When a thin (0001)-oriented layer of niobium disilicide (about 13 Å thick) is calculated with LDA, the work function is 4.31 eV.
We ran PBE on a (111)-oriented fcc tin surface (10.9 Å film) and found that its work function is 4.14 eV. Experiment gives Sn (phase not stated) a work function of 4.42 eV (polycrystal, less well substantiated, contact potential difference).
We ran PBEsol on the (100) surface of CoCu4 [C2/m] (11.0 Å film) and found that its work function is 4.75 eV.
When a (111)-oriented bcc niobium surface (7.6 Å film) is calculated with r²SCAN, the work function is 3.68 eV. When it is measured, the work function is 4.36 eV (bcc, single crystal, (111) face).
When the (11-20) surface of NiFe [P-6m2] (7.4 Å film) is calculated with PBE, the work function is 3.87 eV.
When the (11-20) surface of CaGa2 [P63/mmc] (6.8 Å film) is calculated with PBE, the work function is 3.75 eV.
When a thin (010)-oriented layer of calcium diantimonide (about 9 Å thick, with Eu for the outermost Ca) is calculated with PBE+U, the work function is 3.66 eV.
We ran PBE on a (001)-oriented MoCr<sub>2</sub>Ge<sub>6</sub> surface [#21] (6.7 Å film) (remark: doubtful) and found that its work function is 4.47 eV.